orthorhombic YMn3Ni2 in No. 38
functional: r2SCAN
shear modulus μ: 54.6 GPa
Young modulus: 138 GPa
lateral contraction ratio ν: 0.26
density: 6.56 g/cm3
bulk modulus B: 95.9 GPa
universal anisotropic index: 0.26

hexagonal Hf4AuC2Sb in No. 187
functional: r2SCAN
shear modulus μ: 52.9 GPa
Young modulus: 143 GPa
universal anisotropic index: 0.31

La4IrTe3 in Cmmm
functional: r²SCAN+rVV10
shear modulus μ: 28.6 GPa
Young modulus: 73.9 GPa
lateral contraction ratio ν: 0.29
universal anisotropic index: 0.90

tetragonal Ti2VIn in No. 123
functional: r2SCAN
shear modulus μ: 58.3 GPa
Young modulus: 149 GPa
lateral contraction ratio ν: 0.28
universal anisotropic index: 1.1

tetragonal Y2MgCu3Ge4 in No. 115
functional: r2SCAN
shear modulus μ: 34.4 GPa
Young modulus: 92.1 GPa
universal anisotropic index: 0.89

MnNi3Al2 in P-3m1
functional: r2SCAN
shear modulus μ: 51.7 GPa
Young modulus: 141 GPa
universal anisotropic index: 17

Ba2ScSnO6 in Fm-3m
functional: r2SCAN
shear modulus μ: 62.3 GPa
Young modulus: 163 GPa
universal anisotropic index: 0.32

monoclinic La4AgAl in No. 11
functional: r2SCAN
shear modulus μ: 11.3 GPa
Young modulus: 30.9 GPa
lateral contraction ratio ν: 0.37
universal anisotropic index: 3.9

MgTiNiRh in F-43m
functional: r2SCAN
shear modulus μ: 25.6 GPa
Young modulus: 72.7 GPa
lateral contraction ratio ν: 0.42
universal anisotropic index: 39
K/μ: 5.99

NiRh2IrAl4 in R-3m
functional: r2SCAN
shear modulus μ: 94.1 GPa
universal anisotropic index: 0.69

tetragonal LaPdZnGe2 in No. 119
functional: r2SCAN
shear modulus μ: 41.4 GPa
Young modulus: 109 GPa
universal anisotropic index: 0.21

tetragonal Mg4Au5In in No. 123
functional: r2SCAN
shear modulus μ: 16.3 GPa
Young modulus: 46.2 GPa
universal anisotropic index: 1.6

tetragonal CrMnCo2 in No. 123
functional: r2SCAN
shear modulus μ: 64.9 GPa
Young modulus: 169 GPa
lateral contraction ratio ν: 0.30
universal anisotropic index: 7.1
K/μ: 2.18

trigonal ZnMnAsO6 in No. 163
functional: r²SCAN+U
shear modulus μ: 52.0 GPa
universal anisotropic index: 2.5

tetragonal HfRuRhSn in No. 119
functional: r2SCAN
shear modulus μ: 97.9 GPa
Young modulus: 253 GPa
lateral contraction ratio ν: 0.29
density: 12.5 g/cm3
bulk modulus B: 206 GPa
universal anisotropic index: 0.24

trigonal SrPtSbO6 in No. 149
functional: r2SCAN
shear modulus μ: 36.5 GPa
Young modulus: 98.0 GPa
universal anisotropic index: 1.9

tetragonal YPd2Ge2 in No. 129
functional: r2SCAN
shear modulus μ: 30.6 GPa
Young modulus: 84.8 GPa
universal anisotropic index: 0.39

hexagonal La2AuZnSi2 in No. 187
functional: r2SCAN
shear modulus μ: 47.6 GPa
Young modulus: 121 GPa
lateral contraction ratio ν: 0.27
bulk modulus B: 84.8 GPa
universal anisotropic index: 0.22

tetragonal Ti2MnRu in No. 123
functional: r2SCAN
shear modulus μ: 61.9 GPa
Young modulus: 164 GPa
universal anisotropic index: 1.4

cubic PbVO3 in No. 221
functional: r²SCAN+U
shear modulus μ: 78.4 GPa
Young modulus: 208 GPa
universal anisotropic index: 0.55

tetragonal Ti5Mn4Co in No. 123
functional: r2SCAN
shear modulus μ: 65.7 GPa
Young modulus: 167 GPa
universal anisotropic index: 0.37

monoclinic Ni8GaB2 in No. 12
functional: r2SCAN
shear modulus μ: 57.1 GPa
Young modulus: 158 GPa
lateral contraction ratio ν: 0.38
universal anisotropic index: 4.4

rhombohedral LaFe in No. 166
functional: r²SCAN+rVV10
shear modulus μ: 10.3 GPa
Young modulus: 27.2 GPa
universal anisotropic index: 2.4

SrIrO3 in R-3c
functional: r2SCAN
shear modulus μ: 68.4 GPa
Young modulus: 183 GPa
lateral contraction ratio ν: 0.34
universal anisotropic index: 0.21